Calculated properties

Cs2Ag2PaTe4 in C222 by r2SCAN+rVV10 => theoretical min. direct gap 0.90 eV, theoretical E_g^SOC 0.75 eV
C16H19NO2 in C2 by r2SCAN+rVV10 => theoretical min. direct gap 4.29 eV
NaCuMnSe₂ in P3m1 by r²SCAN => theoretical min. direct gap 1.12 eV
Rb₂UO₂S₂ in C2/m by HSE => theoretical min. direct gap 2.76 eV, theoretical E_g^SOC 2.40 eV, theoretical spin-orbit-corrected direct band-gap energy 2.42 eV
C₂₀H₁₉F in P1̄ by HSE => theoretical min. direct gap 3.88 eV, theoretical E_g^SOC 3.87 eV
Tl₂HfCl₄F₂ in C2/m by HSE => theoretical min. direct gap 5.23 eV, theoretical E_g^SOC 4.90 eV, theoretical spin-orbit-corrected direct band-gap energy 5.04 eV
Ga₂AmSe₄ in Cccm by HSE => theoretical min. direct gap 1.24 eV
SrSmCuTe3 in Cmcm by HSE (remark: 4f levels left out) => theoretical min. direct gap 1.44 eV, theoretical E_g^SOC 0.92 eV, theoretical spin-orbit-corrected direct band-gap energy 1.27 eV